Q: What does PBEsol give for a freestanding sheet of Ga$_{2}$InSe$_{3}$ (remark: doubtful)?
A: The electron affinity (EA) is 4.1 eV.